{"formula": "C3 Co3 Ta2 V4", "sg": "C2/c", "xc": "r2SCAN", "formation energy [eV/atom]": -0.41}